compound, symmetry, functional, remark, highest zone-center phonon frequency [cm-1]
Fe6PtPdNi2, P4mm, MACE-MPA-0 (machine-learned potential), without LO-TO splitting, 234
Cs2CdAsH, "P2_1/m, monoclinic", PET-OMat-S (machine-learned potential), without LO-TO splitting, 1092
Ca2Au3Ga, R-3m, GGA-PBEsol, without LO-TO splitting, 209
MoPd7Pt, Imm2, PET-OMat-S (machine-learned potential), without LO-TO splitting, 206